- SnPbSi₃CGe₄ (space group Cm, monoclinic): optB88-vdW (remark: doubtful: the cell and its end members may not have kept one structure) ΔH_mix relative to Sn₂Si₃CGe₄ (Cm) and Pb₂Si₃CGe₄ (Cm) 21.42 meV/atom